First-principles data

At the evGW0 from r2SCAN level, orthorhombic SiS₂ shows an E_g^dir (evGW₀) of 5.41 eV.
At the evGW0 from r2SCAN level, Ti8O13 in R-3 shows an E_g^dir (evGW₀) of 0.64 eV.